A pair made of B on the C site and vanadium on the Si site in 4H-carborundum (4H polytype, charge 0, on the C site with 4 Si at 1.89 Å and the Si site with 4 C at 1.88 to 1.89 Å, atom: B with 1 V at 1.94 Å and 3 Si at 1.95 Å, part of the defect) was studied in HSE06 ΔSCF on r2SCAN geometries (remark: such values missed their lab check, which had only other elements), where its B 1s core-level binding energy shift relative to substitutional B on the Si site in charge state -1 equals -2.90 eV.
A pair made of B on the Be site and a H interstitial in wurtzite beryllium monoxide (charge -2, atom: B with 1 H at 1.13 Å, 2 O at 1.58 to 1.59 Å and 2 Be at 1.85 to 1.92 Å, part of the defect) was studied in HSE06 ΔSCF on r2SCAN geometries (remark: such values missed their lab check, which had only other elements), where its B 1s core-level binding energy shift relative to substitutional B on the Be site in charge state +1 equals -7.58 eV.
Within HSE06 ΔSCF on r2SCAN+rVV10 geometries, a B atom (in B2H6; bonded to 4 H) of reacted B2H6 (rearranged) on hydroxylated h-La2O3(0001) with 10.0 OH nm⁻² (surface coverage 0.83 nm⁻²) (remark: not checked against measurements; one of several forms of this termination; the surface is metastable, as it has a lower form; other products may be lower; a little less sure, as it converged slowly) is found to have a B 1s core-level shift with respect to B bound to 4 H and another B in gaseous B2H6 of -4.70 eV.
Within HSE06 ΔSCF on r2SCAN geometries, C on B's site next to a vacancy of B in h-BN in P63/mmc (at the measured lattice, charge -2, atom: B with 4 N at 1.54 to 1.62 Å, 1.6 Å from the defect) (remark: such values missed their lab check, which had only other elements) is found to have a B 1s core-level shift relative to the perfect crystal of -1.85 eV.
A pair made of B on the Mg site and B on the Mg site in MgO (magnesium monoxide) (charge +2, atom: B with 3 O at 1.38 to 1.41 Å and 3 Mg at 2.40 to 2.43 Å, part of the defect) was studied in HSE06 ΔSCF on r2SCAN geometries (remark: such values missed their lab check, which had only other elements), where its B 1s core-level binding energy shift relative to substitutional B on the Mg site in charge state +1 equals -0.01 eV.
Within r2SCAN ΔSCF on r2SCAN+rVV10 geometries, a B atom (in BCl; bonded to Cl, and to 2 O of the surface) of the adsorbed product of the step O-H* + O-BCl2* → (O)2BCl* + HCl (earlier: BCl3 binds at O-H and loses Cl as HCl) on α-cristobalite SiO2(101) with 4.9 single silanols per nm² (coverage 0.61 per nm²) (remark: not checked against measurements; the product may have lower forms) is found to have a B 1s core-level shift with respect to B bound to 3 Cl atoms in gaseous BCl3 of -0.59 eV, a B 1s initial-state shift vs. B bound to 3 Cl in BCl3(g) of -0.43 eV and a final-state effect on the B 1s core-electron binding energy shift from B bonded to 3 Cl in gaseous BCl3 of -0.16 eV.
Within all-electron r2SCAN ΔSCF on r2SCAN+rVV10 geometries, a B atom (bonded to 3 C) of gaseous trimethylborane (BMe3) (isolated gas-phase molecule) is found to have a B 1s core-level shift with respect to B bound to 3 Cl atoms in gaseous BCl3 of -4.06 eV.
Within PBEsol ΔSCF on r2SCAN+rVV10 geometries, a B atom (in B2H6; bonded to 4 H) of reacted B2H6 (rearranged) on hydroxylated wurtzite ZnO(0001), with 5.6 bridging OH per nm² (coverage 0.92 per nm²) (remark: not checked against measurements; the slab has an unscreened polarization field; other products may be lower) is found to have a B 1s core-level shift with respect to B bound to 4 H and another B in gaseous B2H6 of -4.86 eV.